DFT results

Si(111) with an overlayer of SiO<sub>2</sub>, Si atom (bonded to 1 H at 1.50 Å and 4 O at 1.65 to 1.78 Å; bonded to the added H; 5.1 Å into the amorphous SiO2 from the interface) at interstitial H (charge -1; 6.0 Å into the amorphous SiO2 from the interface) in a stack | HSE06 (remark: one small model of the interface) | Si IAO charge (ground state): 1.55 e
CH<sub>3</sub>N adsorbed on the Si-terminated TiSi(210) surface (b < c < a) | rev-vdW-DF2 (remark: this method missed its lab check) | reaction energy to form it from the gases CH<sub>4</sub>, NH<sub>3</sub> and H<sub>2</sub>: -0.13 eV
the aqueous half-reaction [AsO(OH)3] + 2 e⁻ ⇌ [AsO2(OH)]²⁻ + H2O | ωB97M-V/SMD//B3LYP-D4 with 12 explicit outer waters plus a DLPNO-CCSD(T) correction found without them (remark: the method's mean absolute error on like measurements is 0.09 V) | standard reduction potential vs. SHE: -0.21 V
Ni-doped monoclinic ZrO<sub>2</sub> (P21/c) with Ni on 6.25% of cation sites and charge-compensating vacancies on 3.12% of O sites, 0 GPa, Zr<sub>30</sub>Ni<sub>2</sub>O<sub>62</sub> quasirandom supercell, single configuration | r2SCAN+rVV10 | CN_eff(Ni): 5.3 | mean bond length of nickel atoms: 2.053 Å | CN_eff(Zr): 6.6 | mean bond length of zirconium atoms: 2.134 Å | CN_eff(O): 3.4 | mean bond length of oxygen atoms: 2.131 Å